DFT results

| crystal | symmetry | case | functional | remark | result |
|---|---|---|---|---|---|
| Zn<sub>2</sub>SeS | R3m | - | HSE06 | - | high-frequency dielectric constant 5.59; refractive index 2.36; Δn 0.006; normal-incidence reflectance below the band gap 0.164; electronic contribution to the polarizability 12.2 Å³ per formula unit |
| β-RuP<sub>4</sub> | P-1 | - | HSE06 + SOC | - | number density of carriers of each sign without doping at 900 K 1.6e+15 per cm³ |
| Pt<sub>2</sub>ZrMgSb<sub>2</sub> | I-42d | at 600 K | r2SCAN | - | cutoff frequency for 50% of the phonon heat transport 46 cm^-1; cutoff frequency for 90% of the phonon heat transport 88 cm^-1 |
| Ti<sub>6</sub>Sr<sub>2</sub>O<sub>11</sub>N<sub>2</sub> | Cm | - | r2SCAN | signs depend on the cell's orientation | e11 coefficient -0.56 C m⁻²; e12 coefficient -0.09 C m⁻²; e13 coefficient -1.11 C m⁻²; e15 coefficient 0.19 C m⁻²; e24 coefficient 0.28 C m⁻²; e26 coefficient -0.44 C m⁻² |